Computed values

- the gas-phase ligand exchange IrCl(CO)3 + SiH2Cl2 → IrH(CO)3 + SiHCl3: PBE0-D3(BJ)//ωB97X-D3(BJ) (remark: not checked against measurements) H(TS) − ΣH(isolated starting reactants) at 298 K for step 1 of 2 on the singlet path 8.3 kJ/mol
- B20 ruthenium monosilicide, Mn at an interstitial site (Mn_i): DFT-r2SCAN (remark: this charge state isn't settled) Bader charge of the Mn atom in charge state +2 -0.07 e, Bader charge of the Mn atom in charge state +1 -0.70 e, Bader charge of the Mn atom in charge state 0 -0.40 e
- tetragonal P42/nmc HfO2 with Sc and W substituting 12.5% and 6.25% of the cations, respectively, relaxed lattice parameters and positions (zero stress), one Hf26Sc4W2O64 SQS, no configurational averaging: DFT (LDA) (remark: not checked against measurements; the tetragonal cell is distorted, and is tetragonal only on average) calculated electronic band gap (counting any defect levels) 2.96 eV
- Ga7AlAs8 (space group F-43m), substitutional Re on the Ga site (ReGa), atomically ordered alloy, substitution at the 4a Wyckoff site, 4 neighbouring As atoms, average site–As distance 2.46 Å, atoms exchanged with the pure elements: DFT-HSE06 (remark: a hybrid suits this metal reservoir poorly; not checked against measurements) formation energy with the Fermi level at midgap 3.18 eV, most stable charge state with the Fermi level at midgap 0.00 e, charge-state +1 formation energy (E_F at the VB maximum) 2.87 eV, charge-state 0 formation energy (E_F at the VB maximum) 3.18 eV
- reaction Co(acac)3* → Co(CH3C(O)CHC(CH2)O)(acac)2* + H* on Si-terminated CoSi2(111) precovered with 4.0 CH3 per nm², 1.49 nm² cell, acac: acetylacetonate: optB88-vdW//rev-vdW-DF2 (remark: the same calculation in rev-vdW-DF2 missed its lab check on clean surfaces' barriers; it binds differently on the clean surface) E_TS(covered) − E_TS(clean), both relative to the gas phase 0.41 eV
- GaAs(110) with one OH on each surface Ga atom and one H on each surface As atom, C atom (in C2H6Al; bonded to 3 H and Al; one of 2 alike) of the adsorbed product of the step O-H* + AlMe3 → O-AlMe2* + CH4, surface concentration Γ = 0.74 nm⁻²: r2SCAN+rVV10 (remark: the surface is metastable, as it has a lower form; the product may have lower forms) C–H bond length 1.10 Å, C–Al bond length 1.98 Å, height along the surface normal, measured from the adsorbate-free slab's topmost heavy atom 2.0 Å
- antiparallel bilayer of Bi2Te3 sliding from AbCaB CbAcB to AbCaB AcBaC stacking, stacking notation starts at the bottom, capitals mark anions: r2SCAN+rVV10 (remark: not checked against measurements) change in the electrostatic potential step (top vacuum minus bottom vacuum) -92.9 mV, switchable 2D polarization (half the absolute change in out-of-plane dipole moment per unit area) 0.411 pC/m, interlayer cohesive energy 18.51 meV/Å², barrier height along the sliding path 29.53 meV per unit cell, interlayer slip barrier per unit interface area 1.786 meV/Å², critical shear stress for interlayer sliding 361 MPa
- dissociation of adsorbed HCOOH into adsorbed HCO and OH on Ru(10-15) with 1.8 ethylcyclopentadienyl (EtCp) per nm² already adsorbed, supercell area of 1.69 nm²: harmonic transition-state theory on rev-vdW-DF2 (remark: this method missed its lab check on clean surfaces' barriers) log10 of the reverse reaction rate per site in s⁻¹ at unit coverages and 300 °C 1.3
- wurtzite aluminum nitride (space group P63mc), substitutional Pd on the Al site (PdAl), charge -1, spin 1, about Cs symmetry, nucleus: N with 3 Al at 1.81 to 1.85 Å and 1 Pd at 2.14 Å, 2.14 Å from the atom with the most spin, mean of 2 alike: DFT-HSE06 a_iso(¹⁴N) 3.80 MHz, ¹⁴N anisotropic hyperfine constant b (A∥ = a + 2b) 2.29 MHz, e²Qq/h (¹⁴N) 1.06 MHz, η 0.38, atomic spin population (Voronoi partitioning) 0.116 electrons, atomic s spin population ρ_s (PAW sphere) 0.004 electrons
- first intermediate in the aqueous cleavage of the Ge-O bond of Ge(OH)F2-OSiH3 (a cluster model of SiGe's oxide) by HF, 3 further explicit waters, etchant at 1 mol/L, associative path; at this point: adduct: B3LYP-D4/C-PCM Ge–O_LG distance (LG: leaving group) 1.792 Å
- rutile TiO2 (space group P42/mnm), Tc on Ti's site, charge +1, spin 1, about C2 symmetry, nucleus: Ti with 6 O at 1.91 to 2.07 Å, 3.63 Å from the atom with the most spin, mean of 2 alike: r2SCAN on HSE06 geometries atomic spin population (Voronoi partitioning) 0.015 electrons
- amorphous InZnO_x (In/Zn = 1/5), O atom (bonded to 2 In and 2 Zn; 2.92 Å from the defect) at an O vacancy holding two H (charge +2; as one H on metal and a hydroxyl; the missing O was bonded to 4 Zn; nearest metals Zn at 1.7 Å, Zn at 2.0 Å, Zn at 2.2 Å, Zn at 2.6 Å and In at 3.1 Å): DFT-r2SCAN (remark: not checked against measurements; a learned potential made the glass; includes a lasting rearrangement of the glass; without the cell's charged background, about 0.2 eV higher per unit of positive charge; with the core hole its sign may differ) initial-state oxygen 1s core-electron binding energy minus its mean value in the film without defects 0.08 eV, O 1s BE shift (initial state only, same atom, defective minus pristine) 0.13 eV
- m-hafnium dioxide, Li–Si defect pair (Li_i–Si_Hf), charge 0, spin 1/2, about C1 symmetry, nucleus: Si with 3 O at 1.64 to 1.67 Å and 1 Li at 2.36 Å, part of the defect and with the most spin: DD-PBE0 on HSE06 geometries (remark: this charge is never the stable one) atomic spin population (Voronoi partitioning) 0.531 electrons
- C on Si's site with added F near the interface of nitrided SiO2 on the polar faces of 4H-SiC, nitrided SiO2/4H-SiC interface 1 (Si face, (0001)), 3.2 Å into the 4H-SiC: DFT-HSE06 (remark: one site in one model; not checked against measurements) F trapping energy relative to the F interstitial 7.3 Å into 4H-SiC (positive = bound), E_F at the gap center of 4H-SiC 1.97 eV, F binding energy, interstitial reference 7.3 Å into the 4H-SiC (positive = bound), n-type limit with E_F at the 4H-SiC CBM 0.68 eV
- OH⁻/N(CH3)4⁺ etching of the Si-H bond of Si(OH)3-H in water, with 3 extra waters treated explicitly, 1 mol L⁻¹ preassembled etchant, via an associative path other than the lowest path identified: ωB97M-V/C-PCM//B3LYP-D4 (remark: this method missed its lab check) Gibbs free energy barrier at 25 °C (largest rise from the reactants or any preceding minimum) 54.3 kJ/mol
- loss of one Cl atom from adsorbed RhCl(CO)2 to the Rh(211) surface, leaving Rh(CO)2* and Cl*, at a boron precoverage of 10.3 atoms per nm², supercell area of 1.07 nm²: harmonic transition-state theory on optB88-vdW//rev-vdW-DF2 (remark: the same calculation in rev-vdW-DF2 missed its lab check on clean surfaces' barriers; it may split as it lands; may be too fast, as any rise to the separated fragments isn't counted) 200 °C forward rate constant, log10(k/s⁻¹) 9.1, 300 °C forward rate constant, log10(k/s⁻¹) 9.7, 400 °C forward rate constant, log10(k/s⁻¹) 10.1